First-principles data

According to optB88-vdW on rev-vdW-DF2 geometries, an ordered monolayer of the alkyne C20H38 (R-C≡CH → RCC* + ½ H2, R = octadecyl) on clean (110) facet of NiAl (4.33 molecules per nm², 1 per cell) (remark: not checked against measurements; noisy by about 0.05 eV) has a bare-substrate work function of 4.92 eV. At the r2SCAN+rVV10 on rev-vdW-DF2 geometries level, an ordered monolayer of the amine C18H39N (R-NH2 → RNH2*, R = octadecyl) on pristine (110) surface of rutile TiO2 (3.49 molecules per nm², 2 per cell) (remark: this kind of calculation missed its lab check; sensitive to the slab's thickness; such changes were mostly too negative) shows a WF shift vs. uncoated substrate (flat-band vacuum-level step) of -2.17 eV. At the transition-state theory on r2SCAN+rVV10 with PBEsol's prefactor level, an isolated Hf adatom at the A step of stepped Pt(111) (square microfacet) (remark: this method missed its lab check on barriers; the adatom is metastable, as it's lower once it enters or rearranges the surface; the slab's magnetism may be an artefact) shows a Γ_hop per path for step descent at 25 °C of 1.6e-07 s⁻¹, a Γ_hop per path for step descent at 100 °C of 0.0011 s⁻¹, a Γ_hop per path for step descent at 250 °C of 26 s⁻¹ and a Γ_hop per path for step descent at 400 °C of 7100 s⁻¹. At the TASK level, a vacant O site near the interface of the HfO2/SiO2 stack on the (110) face of Si (1.9 Å into the amorphous SiO2 from interface 1, the upper (110) face of Si against SiO2, at a site bonded to 2 Si) (remark: one site in one model; one charge is only metastable; a nearby site is lower; a lower state of another sort isn't counted; the same calculation in HSE06 missed its lab check) shows a +1/0 CTL with respect to the VBM of Si of -1.35 eV. According to DD-PBE0 on HSE06 geometries, Mg on Hf's site next to a vacancy of O in HfO2 (Pca21) (charge -1, spin 1/2, on the O site with 3 Hf at a mean 2.10 Å, about C1 symmetry, nucleus: Hf with 6 O at 2.01 to 2.23 Å, 3.56 Å from the atom with the most spin) (remark: hardly checked against measurements for such a metal; the electron may be partly the host's own; the orbital term is left out, and may be large; the isotropic part lacks core polarization) has an isotropic hyperfine coupling constant of ¹⁷⁷Hf of 101 MHz and a ¹⁷⁷Hf dipolar HFC A_dip (A∥ = A_iso + 2A_dip) of 10.5 MHz. According to HSE, Zr on Ga's site in zinc-blende GaAs (F-43m) (net spin 0 μB at charge +1 and 1 μB at charge 0) (remark: such values missed their lab check) has an emission bandwidth at 0 K for electron capture by a center of charge +1 of 0.10 eV and a full width at half maximum of the emission band at 0 K for hole capture at charge 0 of 0.10 eV. According to r2SCAN molecular dynamics, the recoil ejection of NH3 from the surface of TiN (100) (bare starting surface, added hydrogen coverage 11.2 nm⁻²) (kick along the outward normal to the group NH3 as a whole, which has 1 N-Ti bond to the surface and whose N lies 0.49 Å below the highest atom, 0.71 nm² cell at 0 K, one trajectory after a recoil of 1.129 eV) (remark: may be off, as the trajectory didn't conserve energy well) has a net rise of the NH3 over the first 16.3 fs of 0.54 Å, a net rise of the NH3 over the first 34.3 fs of 1.00 Å, a net rise of the NH3 over the first 61.3 fs of 1.52 Å, a net rise of the NH3 over the first 92.8 fs of 2.02 Å and a net rise of the NH3 over the first 127.3 fs of 2.52 Å. According to r²SCAN, a B interstitial defect in tantalum nitride (Ta4N5) (#87) (most stable site, B next to 3 N) (remark: rough, from a coarse k-mesh) has a relaxation volume of 5.2 Å3.